Within r2SCAN-D4//ωB97X-D3(BJ), Br⁺ fragment ion production via e⁻ + IrBr(CO)3 → Ir(CO)3 + Br⁺ + 2e⁻ in the gas phase (remark: not checked against measurements) is found to have a thermochemical threshold energy at 0 K of 15.27 eV. the dissociative attachment process e + YCl3(CO) → Cl⁻ + YCl2(CO) in the gas phase was studied in B2GP-PLYP-D3(BJ)//ωB97X-D3(BJ) (remark: not checked against measurements), where its thermochemical threshold energy at 0 K equals 1.64 eV.